Calculated properties

Compound; Symmetry; Theory; Remark; E_form [eV/atom]
HfNbMo2; P4/mmm, tetragonal; HSE; -; 0.00
AuCu2Al; Pmmm, orthorhombic; r²SCAN; -; -0.19
HfMo2N; Cmmm; r2SCAN-L; -; -0.49
ordered CuGa0.5Al0.5Se1.5S0.5; P1, triclinic; HSE; -; -0.75
Cs4SeS5; Cm; TM; -; -0.96
TaMoGe2Si2; C2/m, monoclinic; optB88-vdW; -; -0.08
SrReF6; R-3, rhombohedral; optB88-vdW; doubtful: it includes the strain energy of another functional's geometry; -2.88
Ti3MoC2As2; P3m1, trigonal; PBEsol+SOC; doubtful: it includes the strain energy of another functional's geometry; -0.84
Sc4GeSe2P; P2/m, monoclinic; MACE-MPA-0 (machine-learned potential); -; -1.45
ordered In0.5Al0.5P0.5Sb0.5; P222_1, orthorhombic; r²SCAN; -; -0.33
ordered Mg0.5Hg0.25Zn0.25Te0.5Se0.5; Pmm2, orthorhombic; PET-OMat-S (machine-learned potential); -; -0.70
Ba2HfMnO6; Fm-3m, cubic; GGA-PBEsol; not the ground state; -2.88